Computed values

When LaIBrF (space group R3m) is calculated with r2SCAN+rVV10, the average electron effective mass is 7.40 m₀. When orthorhombic K2TcN3 (space group Cmcm) is calculated with r2SCAN, the average electron effective mass is 0.50 m₀. When monoclinic Ba2CrNpS6 (space group C2/m) is calculated with r2SCAN, the average electron effective mass is 1.30 m₀. We ran r2SCAN+rVV10 on monoclinic Sr2CaI6 (space group C2/m) and found that its average electron effective mass is 0.64 m₀.